DFT results

A gold substitutional on silicon in 4H-SiC (4H, Si(h) site, charge state -1, 2 unpaired electrons, free-carrier scattering neglected, defect concentration 1×10²⁰ cm⁻³) was studied in HSE06 (partly with r²SCAN force constants) + T-matrix and Boltzmann transport (remark: the same calculation in r2SCAN missed its lab check on dopants that give free carriers; leaves out scattering by the defect's spin or reorientation; from a small supercell, whose images affect the defect strongly; the force constants are rough), where its mean inverse phonon lifetime at 2 THz from the defect mass difference alone equals 4.3 ns⁻¹, its mean inverse phonon lifetime at 3 THz from the defect mass difference alone equals 56 ns⁻¹, its mean inverse phonon lifetime at 4 THz from the defect mass difference alone equals 770 ns⁻¹, its mean inverse phonon lifetime at 6 THz from the defect mass difference alone equals 130 ns⁻¹, its mean inverse phonon lifetime at 8 THz from the defect mass difference alone equals 63 ns⁻¹ and its mean inverse phonon lifetime at 12 THz from the defect mass difference alone equals 69 ns⁻¹.
Within HSE06 (partly with r²SCAN force constants) + T-matrix and Boltzmann transport, P on O's site in β-Ga2O3 in C2/m (threefold (two tetrahedral Ga neighbors) O site, charge +1, P relaxed off the site, no free-carrier scattering, 1e20 defects/cm³) (remark: the same calculation in r2SCAN missed its lab check on dopants that give free carriers) is found to have a mean inverse phonon lifetime at 1.5 THz from the defect mass difference alone of 0.017 ns⁻¹, a mean inverse phonon lifetime at 2 THz from the defect mass difference alone of 0.065 ns⁻¹, a mean inverse phonon lifetime at 3 THz from the defect mass difference alone of 0.29 ns⁻¹, a mean inverse phonon lifetime at 4 THz from the defect mass difference alone of 1.1 ns⁻¹ and a mean inverse phonon lifetime at 6 THz from the defect mass difference alone of 17 ns⁻¹.